Computed values

NaLaFe6Pt2Sb24 (R-3)
functional: r²SCANh
theoretical bandgap: 0.85 eV